trigonal Bi2 Li2 Th1 (No. 164), under 3 GPa | TM | atomic volume: 25.8 Å³/atom